DFT results

optB86b-vdW run on bilayer of GaSe-type GaInS2 (S-In-Ga-S from the bottom) on HfSe2 in AbC AbbA stacking, stacking sequence read from the bottom up, capital letters denote anions, lattice-matched by strain (remark: not checked against measurements) finished: electrostatic potential jump from the vacuum below to the vacuum above = 329.9 mV, rigid-layer shear (C) mode frequency = 15.5 cm⁻¹, interlayer breathing mode of rigid layers = 27.8 cm⁻¹
optB86b-vdW run on antiparallel bilayer in AbC BaC stacking made of CdI₂-type ZnBr₂ lying on SnS₂, stacking sequence read from the bottom up, capital letters denote anions, lattice-matched by strain (remark: not checked against measurements) finished: electrostatic potential jump from the vacuum below to the vacuum above = 113.4 mV, rigid-layer shear (C) mode frequency = 15.7 cm⁻¹, interlayer breathing mode of rigid layers = 30.6 cm⁻¹
optB86b-vdW run on bilayer of GaSe-type Ga2SSe (Se-Ga-Ga-S from the bottom) on ZrS2 in AbC AccA stacking, stacking sequence read from the bottom up, capital letters denote anions, lattice-matched by strain (remark: not checked against measurements) finished: electrostatic potential jump from the vacuum below to the vacuum above = -155.5 mV, rigid-layer shear (C) mode frequency = 17.1 cm⁻¹, interlayer breathing mode of rigid layers = 34.9 cm⁻¹
rev-vdW-DF2 run on antiparallel bilayer of GaSe-type AlSe on GaSe in AbbA CbbC stacking, stacking sequence read from the bottom up, capital letters denote anions, lattice-matched by strain (remark: not checked against measurements) finished: electrostatic potential jump from the vacuum below to the vacuum above = 53.1 mV, rigid-layer shear (C) mode frequency = 14.5 cm⁻¹, interlayer breathing mode of rigid layers = 26.5 cm⁻¹
HSE06-D3(BJ) on r2SCAN+rVV10 geometries run on PtSSe-on-SnS₂ bilayer with the PtSSe layer ordered Se-Pt-S upward, in the intermediate stacking midway between AbC AcB and AbC BaC, stacking sequence read from the bottom up, capital letters denote anions, lattice-matched by strain (remark: not checked against measurements) finished: electrostatic potential jump from the vacuum below to the vacuum above = -818.4 mV
rev-vdW-DF2 run on a bilayer of boron phosphide on MoSSe (S-Mo-Se from the bottom) in AbA Ab stacking, sites lettered from the bottom, anions in capitals, strained to a common lattice (remark: not checked against measurements) finished: electrostatic potential jump from the vacuum below to the vacuum above = 866.1 mV
optB86b-vdW run on bilayer of GaSe-type Ga2SSe (Se-Ga-Ga-S from the bottom) on GaS in AbbA CbbC stacking, stacking sequence read from the bottom up, capital letters denote anions, lattice-matched by strain (remark: not checked against measurements) finished: electrostatic potential jump from the vacuum below to the vacuum above = -236.6 mV, rigid-layer shear (C) mode frequency = 14.8 cm⁻¹, interlayer breathing mode of rigid layers = 27.4 cm⁻¹
HSE06-D3(BJ) on r2SCAN+rVV10 geometries run on α-In₂Se₃-structured bilayer In₂Te₃ with cation coordination 4-6-6-4 and site sequence AbBcA BaCcB from bottom to top, sites labeled bottom to top, uppercase for anions and lowercase for cations (remark: not checked against measurements; a layer's own planes slip at some shifts, so it may keep its form only by symmetry) finished: electrostatic potential jump from the vacuum below to the vacuum above = 47.0 mV
optB86b-vdW run on an antiparallel bilayer of CdCl2 on ZrSe2 in AbC BaC stacking, sites lettered from the bottom, anions in capitals, strained to a common lattice (remark: not checked against measurements) finished: electrostatic potential jump from the vacuum below to the vacuum above = 32.5 mV, rigid-layer shear (C) mode frequency = 13.2 cm⁻¹, interlayer breathing mode of rigid layers = 31.0 cm⁻¹
rev-vdW-DF2 run on AbC CbA antiparallel heterostructure with MgCl₂ as the upper layer and PtSe₂ as the lower layer, stacking sequence read from the bottom up, capital letters denote anions, lattice-matched by strain (remark: not checked against measurements) finished: electrostatic potential jump from the vacuum below to the vacuum above = 111.1 mV
optB86b-vdW run on antiparallel bilayer of H-WTe2 on PtS2 in AbC CbC stacking, stacking sequence read from the bottom up, capital letters denote anions, lattice-matched by strain (remark: not checked against measurements) finished: electrostatic potential jump from the vacuum below to the vacuum above = 182.4 mV
rev-vdW-DF2 run on bilayer of GaSe-type GaInS2 (S-In-Ga-S from the bottom) on PtSe2 in AbC CaaC stacking, stacking sequence read from the bottom up, capital letters denote anions, lattice-matched by strain (remark: not checked against measurements) finished: electrostatic potential jump from the vacuum below to the vacuum above = 323.2 mV